First-principles data

When the gas-phase dissociative electron attachment e⁻ + TiCl2(NEtMe) → TiCl(NEtMe)⁻ (rearranged) + Cl is calculated with PBE0-D3(BJ)//ωB97X-D3(BJ) (remark: not checked against measurements), the thermochemical threshold at 0 K is 4.26 eV.
When the EI fragmentation MoCl(CO)5 + e⁻ → [CO]⁺ + MoCl(CO)4 + 2e⁻ (gas phase) is calculated with ωB97M-V//ωB97X-D3(BJ) (remark: not checked against measurements), the thermochemical threshold at 0 K is 15.27 eV.
We ran CCSD(T)//ωB97X-D3(BJ) on the dipolar dissociation (DD) channel e⁻ + CBr3 → Br⁻ + [CBr2]⁺ + e⁻ (gas phase) (remark: not checked against measurements) and found that its thermochemical threshold at 0 K is 7.80 eV.
We ran PBE0-D3(BJ)//ωB97X-D3(BJ) on the SiH(C2H4)⁺ (rearranged) + H + 2e⁻ channel in the electron ionization of gas-phase SiH2(C2H4) (remark: not checked against measurements) and found that its thermochemical threshold at 0 K is 10.60 eV.
When the gas-phase dissociative electron attachment e⁻ + SiMe3 → SiMe2 + CH3⁻ is calculated with r²SCAN-D4//ωB97X-D3(BJ) (remark: not checked against measurements), the thermochemical threshold at 0 K is 2.93 eV.
When the electron-impact fragmentation of IrCl(CO)3 gas into the anion IrCl(CO)2⁻ and the cation CO⁺ is calculated with r²SCAN-D4//ωB97X-D3(BJ) (remark: not checked against measurements), the thermochemical threshold at 0 K is 13.24 eV.
When the gas-phase dissociative ionization e⁻ + SnH2Me → SnHMe⁺ (rearranged) + H + 2 e⁻ is calculated with B2GP-PLYP-D3(BJ)//ωB97X-D3(BJ) (remark: not checked against measurements), the thermochemical threshold at 0 K is 9.00 eV.
When the gas-phase dissociative ionization e⁻ + SiF3(OSiMe3) → SiF2(OSiMe3) + F⁺ + 2 e⁻ is calculated with B2GP-PLYP-D3(BJ)//ωB97X-D3(BJ) (remark: not checked against measurements), the thermochemical threshold at 0 K is 24.36 eV.
When the gas-phase dissociative ionization e⁻ + V(OiPr)2 → V(OiPr)⁺ + OiPr + 2 e⁻ is calculated with ωB97M-V//ωB97X-D3(BJ) (remark: not checked against measurements), the thermochemical threshold at 0 K is 11.09 eV.
We ran r²SCAN-D4//ωB97X-D3(BJ) on the dipolar dissociation (DD) channel e⁻ + GeFBr → F⁻ + [GeBr]⁺ + e⁻ (gas phase) (remark: not checked against measurements) and found that its thermochemical threshold at 0 K is 9.49 eV.
We ran ωB97M-V//ωB97X-D3(BJ) on Si(CF3)3⁻ formation through loss of neutral CF3 in DEA to gaseous Si(CF3)4 (remark: not checked against measurements) and found that its thermochemical threshold at 0 K is -0.06 eV.
When the gas-phase dissociative electron attachment e⁻ + BH2(NHtBu) → BH2 + NHtBu⁻ is calculated with B2GP-PLYP-D3(BJ)//ωB97X-D3(BJ) (remark: not checked against measurements), the thermochemical threshold at 0 K is 5.05 eV.
We ran r²SCAN-D4//ωB97X-D3(BJ) on the gas-phase dissociative ionization e⁻ + Mo(CO)4(NMe3) → Mo(CO)4 + NMe3⁺ + 2 e⁻ (remark: not checked against measurements) and found that its thermochemical threshold at 0 K is 8.90 eV.
We ran PBE0-D3(BJ)//ωB97X-D3(BJ) on the gas-phase dissociative ionization e⁻ + [Cu(iPr-amd)]2 → Cu(iPr-amd)⁺ + Cu(iPr-amd) + 2 e⁻ (iPr-amd: N,N'-diisopropylacetamidinato) (remark: not checked against measurements) and found that its thermochemical threshold at 0 K is 10.84 eV.
We ran PBE0-D3(BJ)//ωB97X-D3(BJ) on the gas-phase dissociative ionization e⁻ + BCl2(OH2) → BCl(OH2)⁺ + Cl + 2 e⁻ (remark: not checked against measurements) and found that its thermochemical threshold at 0 K is 11.05 eV.
We ran r²SCAN-D4//ωB97X-D3(BJ) on the gas-phase dissociative electron attachment e⁻ + Ti(NMe2)2(OH)2 → Ti(NMe2)(OH)2 + NMe2⁻ (remark: not checked against measurements) and found that its thermochemical threshold at 0 K is 2.69 eV.
When electron-impact cracking of IrOF gas to IrO⁺ + F + 2e⁻ is calculated with B2GP-PLYP-D3(BJ)//ωB97X-D3(BJ) (remark: not checked against measurements), the thermochemical threshold at 0 K is 14.81 eV.
We ran CCSD(T)//ωB97X-D3(BJ) on electron-impact cracking of CH3Cl gas to CH2Cl⁺ + H + 2e⁻ and found that its thermochemical threshold at 0 K is 12.91 eV.
We ran ωB97M-V//ωB97X-D3(BJ) on CHF2CFCHF2⁻ formation by electron attachment to gas-phase CHF2CF2CHF2 with loss of a neutral fluorine atom (parent molecule: 1,1,2,2,3,3-hexafluoropropane) (remark: not checked against measurements) and found that its thermochemical threshold at 0 K is 2.97 eV.
We ran B2GP-PLYP-D3(BJ)//ωB97X-D3(BJ) on the gas-phase dissociative ionization e⁻ + BH3(NMe3) → BH2(NMe3)⁺ + H + 2 e⁻ (remark: not checked against measurements) and found that its thermochemical threshold at 0 K is 9.31 eV.
We ran CCSD(T)//ωB97X-D3(BJ) on the gas-phase dissociative ionization e⁻ + nOctSH → CH3CH2CH2CH2CH2CH2CH2CHSH + H⁺ + 2 e⁻ (parent molecule: 1-octanethiol) (remark: not checked against measurements) and found that its thermochemical threshold at 0 K is 17.57 eV.
We ran r²SCAN-D4//ωB97X-D3(BJ) on the gas-phase dissociative ionization e⁻ + GeH2(CO) → GeH(CO) + H⁺ + 2 e⁻ (remark: not checked against measurements) and found that its thermochemical threshold at 0 K is 16.20 eV.
We ran B2GP-PLYP-D3(BJ)//ωB97X-D3(BJ) on the gas-phase dissociative electron attachment e⁻ + HfCp2Br → HfCpBr⁻ + Cp (remark: not checked against measurements) and found that its thermochemical threshold at 0 K is 4.04 eV.
We ran r²SCAN-D4//ωB97X-D3(BJ) on ZrCl4⁻ formation through loss of neutral CO in DEA to gaseous ZrCl4(CO) (remark: not checked against measurements) and found that its thermochemical threshold at 0 K is -1.24 eV.